a-InGaZnO₄ obtained at a quenching rate of 3 K ps⁻¹, In atom (bonded to 6 O; 3.57 Å from the defect) at an O vacancy (charge 0; the missing O was bonded to 2 In and 1 Ga; nearest metals Ga at 1.6 Å, In at 1.8 Å, In at 2.4 Å, Ga at 3.3 Å and Zn at 3.4 Å)
functional: LAK on r2SCAN geometries
remark: such values missed their lab check, which had only other elements; a learned potential made the glass
quadrupole coupling constant C_Q of ¹¹⁵In: 196 MHz

gas-phase reaction TeMe2 + H2O → TeMe(OH) + CH4
functional: PBE0-D3(BJ)
absolute wavenumber of the transition state's imaginary normal mode: 1549 1/cm
breaking O-H bond length in the transition state: 1.310 Å
breaking Te-C bond length in the transition state: 2.616 Å
RTS(C-H) for bond formation: 1.311 Å
RTS(Te-O) for bond formation: 2.246 Å

β-Si₃N₄(0001) surface terminated with 6.0 Si-H and 6.0 NH groups per nm², reaction N-H* + RuO4 → N-RuO3(OH)*, 1.50 nm² surface unit cell
functional: r2SCAN+rVV10
Bader charge of the reacting N atom at the transition state: -1.97 e
Bader charge of the reacting H atom at the transition state: 0.60 e
Bader charge of the reacting Ru atom at the transition state: 2.26 e
Bader charge of the reacting O atom at the transition state: -0.95 e

pristine RuAl(110), Co atom (in C10H9Co2O4; bonded to 4 C and Co, and to 2 Al and Ru of the surface) of reacted dicobalt hexacarbonyl tert-butylacetylene (split into C10H9Co2O4 (on Al and Ru), 2 × CO (on Ru) and H (on Ru)), surface coverage 1.00 nm⁻²
functional: PBEsol ΔSCF on r2SCAN+rVV10 geometries
remark: not checked against measurements; other products may be lower; less sure for a transition metal in a compound
core-level Co 2p3/2 binding-energy shift (relative to Co bonded to 5 C and Co in gaseous CCTBA, after adding the adsorbate-free surface's work function): -2.61 eV

bare Cu(111) surface, reaction [C2H5O]* + Ru(EtCp)2 → EtCp* + [C2H5O]Ru(EtCp) (Ru(EtCp)2 = bis(ethylcyclopentadienyl)ruthenium) at a full inhibitor layer of ethanol (bound by EtOH → C2H5O* + ½ H2; 4.7 per nm²), 1.48 nm² slab cell, gas phase at 10 Pa
functional: transition-state theory on r2SCAN+rVV10
remark: not checked against measurements; from a constrained structure, not a true saddle; with estimated vibrations
log10(A / s⁻¹) for the reaction from the adsorbed state at 250 °C: 13.9
log10 k_fwd (k_fwd in s⁻¹, adsorbed reactant) at 250 °C: -8.7

wurtzite-type Al₀.₇₅Sc₀.₂₅N with lanthanum substituted on 16.7% of the cation sites, (0001) epitaxial film, -2% biaxial strain, alloy modeled by one Al₂₈Sc₁₂La₈N₄₈ SQS
functional: r2SCAN
remark: the same calculation in r2SCAN+rVV10 missed its lab check
high-frequency relative permittivity ε∞ perpendicular to c: 5.67
extraordinary component of the high-frequency dielectric tensor, E ∥ c: 5.79

the gas-phase dissociative ionization e⁻ + Mo(CO)2(N2) → Mo(CO)2⁺ + N2 + 2 e⁻
functional: PBE0-D3(BJ)//ωB97X-D3(BJ)
remark: not checked against measurements
thermodynamic energy threshold E_thr at 0 K: 8.46 eV

(101) surface of α-cristobalite SiO₂ with 4.9 Q³ silanols/nm², band of the bend of OH bonded to Si (mixed with the motion of the slab's own bonds; one mode per cell) at the reacting site before the step O-MoCl4* + H2O → O-MoCl3(OH)* + HCl (earlier: MoCl5 binds at O-H and loses Cl as HCl), 1.6 nm² supercell
functional: PBEsol
remark: such values missed their lab check in r2SCAN+rVV10
ω_harm: 983 1/cm

isolated neutral Al–Hg diatomic system, lowest-energy state found, with respect to the isolated atoms
functional: scalar-relativistic ωB97M-V
remark: not checked against measurements
V(r = 2 Å): 1.836 eV
V(r = 2.2 Å): 0.550 eV
V(r = 2.4 Å): 0.004 eV
V(r = 2.6 Å): -0.197 eV

SiH₃N(CH₃)₂_ad → N(CH₃)₂_ad + SiH₃_ad on ZrSi₂(021) (Si-term., c < a < b)
functional: optB88-vdW//rev-vdW-DF2
remark: the same calculation in rev-vdW-DF2 missed its lab check; the path may rise further; only an estimate, as no saddle converged
ETS − EIS, with the adsorbed reactant as initial state: 0.15 eV
apparent activation barrier, referenced to the gas-phase reactant: -0.88 eV

an O vacancy near the interface of amorphous Al2O3 on bixbyite In2O3(001), 0.0 Å into the bixbyite In2O3 from interface 1, at a site bonded to 1 Al + 2 In
functional: HSE06
remark: one site in one model
total spin moment in charge state 0: 0.00 Bohr magnetons
d_min(Al-In) across the vacancy, q = 0: 2.71 Å

atomic H adsorbed on bare rutile TiO2(110), coverage 0.87 per nm²
functional: r2SCAN+rVV10
remark: not checked against measurements; a self-trapped state could be lower; the gap nearly closes, so it's sensitive to the cell and method; depends on the slab's thickness
electronic adsorption energy ΔE_ads, exothermic negative: -2.64 eV
adsorption energy using one-half the total energy of free H₂ as the zero: -0.30 eV

gaseous Ti(OMe)2, name: dimethoxotitanium
functional: ωB97M-V without VV10//ωB97X-D3(BJ)
remark: not checked against measurements
isotropic static electronic polarizability: 13.1 Å^3

indium gallium oxide (amorphous, 3 In per 1 Ga), O atom (bonded to 3 In and 1 Ga; 3.78 Å from the defect) at an O vacancy (charge +2; the missing O was bonded to 3 In; nearest metals In at 2.3 Å, In at 2.4 Å, In at 2.5 Å, In at 2.8 Å and Ga at 3.7 Å)
functional: HSE06 on r2SCAN geometries
remark: such values missed their lab check; a learned potential made the glass
¹⁷O C_Q: 1.53 MHz

La3Ni4Ga2 (space group C2/m), r2SCAN structure, axes b < c < a
functional: r2SCAN with spin–orbit coupling + Boltzmann transport with a constant relaxation time
remark: the same calculation in r2SCAN missed its lab check on Hall coefficients for a constant mean free path
orientationally averaged weak-field ordinary Hall coefficient at 295 K: 1.37 ×10⁻¹⁰ m³/C

gaseous RuEt(CO), name: carbonyl(ethyl)ruthenium
functional: ωB97M-V//ωB97X-D3(BJ)
remark: not checked against measurements; unsure, as CCSD(T) disagrees
vertical first electron affinity: 0.61 eV

dissociative attachment process e + MnO₃Cl → Cl⁻ + MnO₃ in the gas phase
functional: ωB97M-V//ωB97X-D3(BJ)
remark: not checked against measurements; unsure, as CCSD(T) disagrees; the double hybrid and the other functionals disagree
thermodynamic energy threshold E_thr at 0 K: -1.47 eV

m-HfO₂, W interstitial (Wᵢ), charge +1, spin 1/2, about C1 symmetry, nucleus: O with 4 Hf at 2.15 to 2.42 Å and 1 W at 2.20 Å, 2.2 Å from the atom with the most spin
functional: HSE06
¹⁷O isotropic hyperfine coupling constant: -5.87 MHz
¹⁷O dipolar hyperfine coupling T (A∥ = a_iso + 2T): -3.06 MHz
CQ(¹⁷O): -2.41 MHz
asymmetry parameter of the electric-field-gradient (EFG) tensor: 0.37
site spin magnetisation (Voronoi-cell integration): 0.029 electrons
site-projected net spin of s character (PAW sphere): 0.001 electrons

amorphous Al₂O₃ surface bearing 7.2 OH groups per nm², reaction O-H* + MoO2Cl2 → O-MoO2Cl* + HCl at a full inhibitor layer of 1,2,4-triazole (bound by triazole + OH* → C2H2N3* + H2O; 2.7 per nm²), less one molecule per cell,, 1.11 nm² slab cell, gas phase at 10 Pa
functional: transition-state theory on rev-vdW-DF2//r2SCAN+rVV10
remark: not checked against measurements; one patch of a glass that a learned potential made; the slab has a lower form; with estimated vibrations
Arrhenius parameter Ea for the rate constant from the adsorbed state at 400 °C: 0.65 eV
log10 k_fwd (k_fwd in s⁻¹, adsorbed reactant) at 400 °C: 8.3
base-10 logarithm of the reactive sticking coefficient, 400 °C: -0.1

gaseous ZnCl(OPh)⁻, doublet, anion of: chloro(phenoxo)zinc
functional: ωB97X-D3(BJ)
distance between the zinc and chlorine atoms: 2.284 Å
distance between the zinc and oxygen atoms: 1.935 Å
chlorine–zinc–oxygen angle: 120 degrees

gas-phase electron-impact dissociative ionization e + MnOF₂ → MnOF⁺ + F + 2e
functional: CCSD(T)//ωB97X-D3(BJ)
remark: not checked against measurements; some of this molecule's thresholds have a large triples correction; spin-contaminated
thermodynamic energy threshold E_thr at 0 K: 14.60 eV

AuAl₂ (space group #225), N bound to the Al vacancy
functional: PBEsol on rescaled r2SCAN geometries
remark: not checked against measurements
log₁₀ cv for 50% N trapping at 100 °C (cv in vacancies per host atom): -20.0
log₁₀ cv for 50% N trapping at 400 °C (cv in vacancies per host atom): -11.0
log₁₀ cv for 50% N trapping at 800 °C (cv in vacancies per host atom): -6.8

reaction Ni(CH3CH(CH3)NCHCHNC(CH3)CH3)(iPr-dad)* → Ni(iPr-dad)* + CH3CH(CH3)NCHCHNC(CH3)CH3* on Ni/Si-terminated NiSi(111), iPr-dad: 1,4-diisopropyl-1,4-diazabutadiene
functional: harmonic transition-state theory on r2SCAN+rVV10//rev-vdW-DF2
remark: the same calculation in rev-vdW-DF2 missed its lab check on barriers; close to its periodic image, so may depend on the cell's size; the barrier may be far too high, as the path may not begin at the reactant's lowest pose; no saddle was found on the path
log10 kf(200 °C) in s⁻¹: 3.6
log10 kf(300 °C) in s⁻¹: 4.9
log10 kf(400 °C) in s⁻¹: 5.8

polar orthorhombic (Pca21) Hf0.5Zr0.5O2, clamped to the polar phase's (001) plane at +3% biaxial strain, in its own lowest orientation, one quasi-random Hf16Zr16O64 cell
functional: HSE06 on r2SCAN+rVV10 geometries
remark: not checked against measurements
calculated bandgap energy: 5.6 eV

polar orthorhombic Hf₀.₅Zr₀.₅O₂ (space group 29) with cation-site Sc at 6.25% and compensating O vacancies on 1.56% of the O sublattice, +1% biaxial strain relative to the polar phase's (001) plane, lowest-energy orientation for this phase, one Hf₁₅Zr₁₅Sc₂O₆₃ SQS cell
functional: r2SCAN+rVV10
remark: not checked against measurements
calculated bandgap energy (counting any defect levels): 3.9 eV

LaNi9Si2 (space group I41/amd), r2SCAN structure
functional: HSE06
ρ₀λ product along a (constant mean free path approximation): 25.4 ×10⁻¹⁶ Ω m²
resistivity–mean free path product for transport along c, constant-λ approximation: 13.6 ×10⁻¹⁶ Ω m²
ρ·λ (constant-MFP model, with ρ taken as 3/Tr σ): 19.7 ×10⁻¹⁶ Ω m²

tetragonal (P42/nmc) ZrO2 with Al on 6.25% of the cation sites, Si on 3.12% of the cation sites and compensating vacancies on 1.56% of the O sites, stress-free, one quasi-random Zr29Al2SiO63 cell
functional: r2SCAN+rVV10
remark: the tetragonal cell is distorted, and is tetragonal only on average; the cell is held, and may deform if free
mean Born dynamical charge of Al: 3.12 e
mean Born dynamical charge of Zr: 5.36 e
mean Born dynamical charge of Si: 3.89 e
mean Born dynamical charge of O: -2.63 e

adsorbed cyclo[CH₂CH₂CH₂CH₂CHCH] on the Si-terminated tetragonal MoSi₂(112) surface
functional: rev-vdW-DF2
smallest bond length between C of the adsorbate and Si of the surface: 1.91 Å
longest carbon-carbon bond length in the adsorbate: 1.54 Å

adsorbed SiO on Si-terminated Mo₃Si(110)
functional: r2SCAN+rVV10//rev-vdW-DF2
remark: the same calculation in rev-vdW-DF2 missed its lab check on binding energies
ΔG of adsorption at 200 °C and a pressure of 10 Pa, harmonic adsorbate model: -1.89 eV
ΔG of adsorption at 300 °C and a pressure of 10 Pa, harmonic adsorbate model: -1.65 eV
ΔG of adsorption at 400 °C and a pressure of 10 Pa, harmonic adsorbate model: -1.41 eV

SiHN(C(CH₃)(NCH₃))(CH₃)* → SiN(C(CH₃)(NCH₃))(CH₃)* + H* on the Si-terminated IrSi(011) surface (b < a < c)
functional: r2SCAN+rVV10//rev-vdW-DF2
remark: not checked against measurements
reaction energy with each species adsorbed separately: -0.05 eV

O-precovered Mo(110) (θ_O = 0.5 ML, 2×1, threefold hollows) after F adsorption to a coverage of 7.2 nm⁻², removal of one surface atom as MoOF4(g), surface unit cell of 1.12 nm²
functional: r2SCAN+rVV10
remark: not checked against measurements; a rebuilt layer, which a real surface needn't reach; an upper bound
removal energy of the most easily removed site found, with surface species providing any ligands: 6.22 eV

a-Ga-Zn-O (Ga:Zn = 1:2) containing an H_i defect, averaged over sites
functional: HSE06
remark: a learned potential made the glass; probably too shallow; leaves out levels buried in the valence band, so may be too shallow
occupied Kohn-Sham level of H relative to the CBM, charge state -1: -2.33 eV